Computed values

H/Si(100)-(2×1) with one H at each end of every dimer, reaction Si-H* + Cu(hfac)(vtms) → Si-Cu(vtms)* + Hhfac (ligand exchange on a hydrogen-ended surface; vtms = vinyltrimethylsilane), in-plane supercell area of 1.18 nm² / RPBE//r²SCAN+rVV10 (remark: not checked against measurements) / reactant adsorption energy (negative if bound): 0.49 eV / reaction energy from separated reactants to separated products: 0.88 eV / final-state energy with the by-product desorbed, referenced to the isolated reactants (best site found): 0.84 eV / relative energy of the adsorbed product state before desorption (separated reactants = 0): 1.69 eV / energy cost of releasing the product molecule from the surface into the gas phase: -0.81 eV
MoO2(acac)2 adsorbed on Mo(110) precovered with 5.7 CH3 per nm², 1.75 nm² cell, acac: acetylacetonate / r²SCAN+rVV10//rev-vdW-DF2 (remark: the same calculation in rev-vdW-DF2 missed its lab check on clean surfaces; an adsorbed state may be short-lived) / weakening of adsorption relative to the clean surface (positive if weaker): 2.33 eV
zinc-blende boron monoarsenide, migration of the C interstitial, path: the lowest for long-range travel, charge 0 / DFT-r2SCAN (remark: a change of spin could lower the barrier; not checked against measurements) / lowest eigenvalue of the saddle-point elastic dipole tensor relative to the orientation-averaged ground state (positive for lattice expansion): -7.8 eV / second-largest eigenvalue of the migration dipole tensor P_sad − ⟨Pgs⟩, ground state averaged over its orientations, positive sign for dilation: -4.9 eV / max. principal value of the migration dipole tensor, transition state minus orientational average of the ground state (> 0 for expansion): 13.9 eV
a single Co adatom on bare InP(110) / rev-vdW-DF2 (remark: the same calculation in r2SCAN+rVV10 missed its lab check on barriers; a lower site was missed; the adatom is metastable, as it's lower once it enters or rearranges the surface; it may sink or react before it hops; it lies within the top layers, so is no ordinary adatom) / ΔE_hop, easy direction: 0.226 eV
the aqueous cleavage of the Si-O bond of Si(OH)2F-OSiH3 (a cluster model of SiO2) by F⁻, no further explicit waters, etchant at 1 mol/L, associative path / PBE0-D3(BJ)/SMD//B3LYP-D4 (remark: this method missed its lab check; the change with temperature is unreliable; with so few waters the barrier may be far off) / log10(k_Eyring/s⁻¹) per bond at 80 °C with 1 mol/L etchant: 3.2
α-cristobalite SiO2(101) with 4.9 single silanols per nm², reaction O-H* + In(NMe2)3 → O-In(NMe2)2* + HNMe2 (first ligand exchange), 1.63 nm² cell / HSE06-D3(BJ)//r²SCAN+rVV10 (remark: r2SCAN+rVV10 missed its lab check on barriers; no saddle was found; other bonds change too) / overall activation energy (maximum energy increase from any state to any later state, including desorption): 0.92 eV
pristine Nb(110), ordered monolayer of the phosphonic acid C4H11O3P (R-PO(OH)2 → RPO3H* + ½ H2, R = butyl), 2-molecule cell, 5.21 molecules/nm² / optB88-vdW on rev-vdW-DF2 geometries (remark: not checked against measurements) / average reaction energy per adsorbate (uncoated surface and gas as reference, negative = favourable): -3.46 eV
a single Ni adatom at a close-packed step of Pt(100) / transition-state theory on RPBE with r²SCAN+rVV10's prefactor (remark: the same calculation in r2SCAN+rVV10 missed its lab check on barriers) / hop-over (roll-over) step-descent rate per path at 25 °C: 0.00053 s⁻¹ / hop-over (roll-over) step-descent rate per path at 100 °C: 0.83 s⁻¹ / hop-over (roll-over) step-descent rate per path at 250 °C: 3600 s⁻¹ / hop-over (roll-over) step-descent rate per path at 400 °C: 380000 s⁻¹
gas-phase ligand-exchange reaction Sc(C₂H₅)₂Cl + Zn(C₂H₅)₂ → Sc(C₂H₅)₃ + Zn(C₂H₅)Cl / collision-limit rate theory on CCSD(T)//ωB97X-D3(BJ) (remark: not checked against measurements; no saddle was found, and the real rate may be far lower) / log10 of an upper bound on the high-pressure-limit rate coefficient in cm³ molecule⁻¹ s⁻¹ at 100 °C: -20.9 / log10 of an upper bound on the high-pressure-limit rate coefficient in cm³ molecule⁻¹ s⁻¹ at 200 °C: -18.4 / log10 of an upper bound on the high-pressure-limit rate coefficient in cm³ molecule⁻¹ s⁻¹ at 300 °C: -16.8 / log10 of an upper bound on the high-pressure-limit rate coefficient in cm³ molecule⁻¹ s⁻¹ at 400 °C: -15.6
Ni(CO)₃ adsorbate on Si-terminated NiSi₂(111) bearing 15.6 Ni atoms nm⁻², in-plane cell area 1.15 nm² / r²SCAN+rVV10//rev-vdW-DF2 (remark: the same calculation in rev-vdW-DF2 missed its lab check on clean surfaces; it binds differently on the clean surface) / weakening of adsorption relative to the clean surface (positive if weaker): -2.23 eV
zinc-blende ZnSe [F-43m], Sn on Se's site, neutral, 2 unpaired electrons, 1e20 defects/cm³ / r²SCAN + T-matrix and Boltzmann transport (remark: this method missed its lab check; leaves out scattering by the defect's spin or reorientation; rough, as its electronic state depends on the k-points; rough, as a distortion around the defect is nearly unstable) / average mass-only phonon-defect scattering rate at 0.5 THz: 0.0067 ns⁻¹ / average mass-only phonon-defect scattering rate at 1 THz: 0.15 ns⁻¹ / average mass-only phonon-defect scattering rate at 1.5 THz: 1.6 ns⁻¹ / average mass-only phonon-defect scattering rate at 2 THz: 5.4 ns⁻¹ / average mass-only phonon-defect scattering rate at 3 THz: 3.0 ns⁻¹
a-InZnO (In:Zn = 2:1), H atom (neighbours In at 1.80 Å (which has 4 O), In at 2.12 Å (5 O); nearest O at 2.48 and 2.56 Å) at an O vacancy holding one H (charge +1; as H on metal; the missing O was bonded to 3 In and 1 Zn; nearest metals In at 2.3 Å, In at 2.4 Å, In at 2.4 Å, Zn at 2.7 Å and In at 2.9 Å) / LAK on r²SCAN geometries (remark: such values missed their lab check, which had only other elements; a learned potential made the glass; the structure isn't a minimum in HSE06; includes a lasting rearrangement of the glass) / NQCC C_Q for ²H: 0.045 MHz / ηQ: 0.62
bare Cu(111), reaction NH3 → NH2* + H* (dissociative adsorption), 0.88 nm² cell / transition-state theory on r²SCAN+rVV10 (remark: this method missed its lab check on barriers) / log10 k (s⁻¹) for barrier crossing from the adsorbed state, 400 °C: 2.0
bare RuO2(110), ordered monolayer of the alcohol C12H26O (R-OH → RO* + H*, R = dodecyl, H* on a surface anion), 3.4 molecules per nm², 2 per cell / rev-vdW-DF2 (remark: this kind of calculation missed its lab check; r2SCAN+rVV10's magnetism here may be an artefact; such tilts were far too large; without spin, though the layer may be magnetic) / average inclination of the tails to the substrate normal: 54 degrees
non-crystalline In–Ga–Zn oxide with [In]:[Ga]:[Zn] = 1:2:1, O atom (neighbours Ga at 1.84 Å (which has 4 O), Zn at 1.91 Å (4 O), In at 2.15 Å (5 O)), non-defective cell, melt-quench realization 6, spectrum broadened by 1 eV, photon energies calibrated using the experimental ZnO peak / r²SCAN with half a core hole (remark: such values missed their lab check; a learned potential made the glass) / oxygen K-edge photoabsorption onset (defined by σ reaching 0.25 Mb): 531.86 eV / absorption-weighted mean photon energy ⟨E⟩ at the O K edge from 528 to 548 eV: 538.66 eV / O K-edge XAS peak position (1st of 3 peaks): 538.2 eV / absorption peak position E_peak at the O K edge (peak 2 of 3): 541.8 eV / O K-edge absorption peak energy (3rd of 3 peaks): 544.9 eV
gas-phase dissociative electron attachment e⁻ + Ti(NMe2)3(OSiH3) → Ti(NMe2)2(OSiH3) + NMe2⁻ / ωB97M-V//ωB97X-D3(BJ) (remark: not checked against measurements) / thermodynamic energy threshold E_thr at 0 K: 2.73 eV
Mg3CdTe4 [P-43m], Sc on Mg's site, an ordered alloy / r²SCAN+rVV10 with HSE06 band edges + a polaron self-interaction correction (remark: spin-orbit coupling matters here, and is left out; less sure for a partly filled d or f shell; the host's gap may be too narrow; this method missed its lab check) / E(+/0) - E_VBM: 1.94 eV / donor ionization energy (+/0): 0.82 eV
wurtzite AlN [P63mc], Hf on Al's site next to a vacancy of N, in its lowest form at each charge / DD-r²SCAN (remark: not checked against measurements) / charge-state +1 relaxation volume, Fermi level pinned to the valence band edge: 5.4 Å^3 / V_rel (q = +1, EF = CBM): 12.5 Å^3 / ∂E^f/∂ε_biax, (001) plane, tensile ε > 0, q = +1, EF = VBM: -92 meV/% / strain derivative of the defect formation energy for uniaxial stress along [100] (tensile strain positive), charge state +1, EF at the VBM, minimum over defect orientations: -77 meV/% / maximum strain derivative of the defect formation energy over orientations, uniaxial tension along [100], charge state +1, Fermi level at the VBM: -10 meV/%
the aqueous cleavage of the Sc-N bond of ScF2(H2O)-NHSc(OH)2(H2O) (a cluster model of ScN) by F⁻, 3 further explicit waters, etchant at 1 mol/L, a path on which the metal first binds the new group / ωB97M-V/SMD//B3LYP-D4 (remark: this method missed its lab check; includes the metal's uptake of water; the metal may hold too few waters; forms with a further bridge, which can be much lower, were left out) / ΔG(separated reactants → reactant complex) at 25 °C: -69.1 kJ mol⁻¹ / ΔG of TS1 for Sc-F bond formation at 25 °C with respect to the separate reactants: -35.4 kJ mol⁻¹ / G(intermediate) − G(separated reactants) at 25 °C (bond intact, new non-aqua ligand on the metal): -93.4 kJ mol⁻¹ / ΔG_TS2 (Sc-N breaking + H transfer, T = 25 °C, relative to the free reactants): -46.2 kJ mol⁻¹ / ΔG of the product complex vs. separated reactants (25 °C): -156.1 kJ mol⁻¹
BP (F-43m) with S on 6.25% of the P sites (2.7×10²¹ cm⁻³), periodic array of neutral dopants, at the undoped r2SCAN lattice, no spin-orbit coupling / HSE06 on r²SCAN geometries (remark: not checked against measurements) / EF relative to the CB edge (undoped host, rigid bands, equal number of added electrons): 0.476 eV / Fermi-level density of states N(EF) for the same number of electrons in rigid host bands: 9.5e+21 per eV per cm³
cobalt on the scandium sublattice at the (113)[11̄0] symmetric tilt CSL boundary (Σ = 11) in the L1_2 phase of Al₃Sc, Sc substitutional site, 1.5 Å off the boundary plane, 1 solute/1.11 nm² / DFT-r2SCAN (remark: not checked against measurements) / E_seg relative to a substitutional site in bulk Al₃Sc (negative if bound): -1.11 eV
ScAl [Pm-3m], dissolved Si, rich limits set by the pure elements or spontaneous vacancies, ignoring other compounds / PBEsol on r²SCAN geometries (remark: the same calculation in r2SCAN missed its lab check; may not be converged with the cell's size; this route is in doubt) / equilibrium Ea for Sc-vacancy-assisted diffusion from the ground-state site, Sc-rich: 4.47 eV / activation energy for Sc-vacancy-mediated diffusion at equilibrium under Al-rich conditions, referenced to the most stable site: 1.67 eV
4H-SiC [P63mc], F on C's site next to Si on C's site, in its lowest form at each charge / DFT-HSE06 (remark: not checked against measurements) / P_min (q = +3, EF at VBM), lowest principal value of the elastic dipole tensor Pij (P > 0 for expansion): 23.9 eV / intermediate principal value of the elastic dipole tensor (positive = expansive) for charge state +3, Fermi level at the VBM: 27.2 eV / highest elastic dipole principal value for the defect with charge +3, Fermi level at the top of the valence band (expansion positive): 38.4 eV
surface decomposition of Rh(PF₃)* to Rh* + PF₃* over Rh(100) / harmonic transition-state theory on rev-vdW-DF2 (remark: this method missed its lab check on barriers; a ligand is bound by another atom than usual; the saddle is mainly another motion than the bond's breaking) / log10 k_fwd (s⁻¹) at 200 °C: 12.0 / log10 k_fwd (s⁻¹) at 300 °C: 12.0 / log10 k_fwd (s⁻¹) at 400 °C: 12.0
BAs (F-43m) with 6.25% of the As atoms replaced by Te (2.3×10²¹ cm⁻³), periodically doped with neutral impurities, r2SCAN cell parameters from before doping, excluding SOC / HSE06 on r²SCAN geometries (remark: not checked against measurements) / v_doped/v_undoped (band velocity at the Fermi surface, supercell folding corrected): 1.01 / fraction of spectral weight remaining in the unfolded band at the Fermi surface (FS): 98 % / contribution of tellurium orbitals to the band on the Fermi surface (FS): 9.7 % / replaced-atom character of the undoped band at the Fermi surface: 3.5 %
cubic Ga₃AlP₄ [P4̄3m], Ru on the Al site, ordered phase of the alloy, optimal growth conditions for incorporation, chemical potentials of -0.7 eV (Ru) and -0.81 eV (Al) relative to their elemental references / r²SCAN with HSE06 band edges (remark: not checked against measurements) / formation energy (charge +2, Fermi level at VBM): 1.74 eV / formation energy (charge +1, Fermi level at VBM): 1.22 eV / formation energy (charge 0, Fermi level at VBM): 2.34 eV / formation energy (charge -1, Fermi level at VBM): 3.83 eV / formation energy (charge -2, Fermi level at VBM): 5.81 eV / formation energy (charge -3, Fermi level at VBM): 8.55 eV
GaF₃(011̄2) plus one GaF₃ unit, reaction Ga(C2H5)2* + F* → GaF(C2H5)2(g) at the added Ga atom (originally bonded to 6 F), surface area of 2.01 nm² per cell / ωB97M-V//r²SCAN+rVV10 (remark: not checked against measurements) / etch product desorption energy: 2.76 eV
SiH₃ adsorbed on Si-terminated tetragonal WSi₂(112) precovered with 4.8 CH₃ per nm², in-plane cell area 1.24 nm² / optB88-vdW//rev-vdW-DF2 (remark: the same calculation in rev-vdW-DF2 missed its lab check on clean surfaces; an adsorbed state may be short-lived) / weakening of adsorption relative to the clean surface (positive if weaker): 0.79 eV
β-trisilicon tetranitride, B on the Si site adjacent to Ti on the Si site, charge 0, spin 1/2, about Cs symmetry, nucleus: Si with 4 N at 1.73 to 1.74 Å, 3.36 Å from the atom with the most spin, mean of 2 alike / PBEsol on HSE06 geometries (remark: the isotropic part lacks core polarization) / isotropic hyperfine constant a(²⁹Si): 3.66 MHz / ²⁹Si dipolar hyperfine coupling T (A∥ = a_iso + 2T): -0.31 MHz
Si vacancy with added 2 H near the interface of pseudomorphic Si0.75Ge0.25 on Si(001), within Si₀.₇₅Ge₀.₂₅, 3.4 Å from interface no. 1 / TASK (remark: one site in one model; one charge is only metastable; the same calculation in HSE06 missed its lab check) / thermodynamic charge-state transition energy (-1/-2) from the valence band top of Si₀.₇₅Ge₀.₂₅: 1.07 eV
non-crystalline In–Ga–Zn oxide with [In]:[Ga]:[Zn] = 3:2:1, In atom (bonded to 5 O; 3.96 Å from the defect) at an O vacancy (charge +2; the missing O was bonded to 1 In and 2 Ga; nearest metals Ga at 1.7 Å, In at 2.4 Å, Ga at 2.9 Å, Ga at 3.0 Å and In at 3.4 Å) / LAK on r²SCAN geometries (remark: such values missed their lab check, which had only other elements; a learned potential made the glass; includes a lasting rearrangement of the glass) / C_Q (e²qQ/h) of ¹¹⁵In: -185 MHz
Si₀.₅Ge₀.₅(100) passivated with OH on the Si end and H on the Ge end of every dimer, switching sides from one dimer to the next in the row, N atom (in C8H25HfN4; bonded to H, 2 C and Hf) of reacted Hf(NMe2)4 (turned into C8H25HfN4 (with H from the slab, on O)), 0.82 nm⁻² coverage / HSE06 ΔSCF on r²SCAN+rVV10 geometries (remark: its lab check passed, but had no case like this; one random arrangement of the alloy; other products may be lower) / N 1s core-level binding energy (CLBE, from the surface's pre-adsorption vacuum level, aligned to one measured peak): 404.28 eV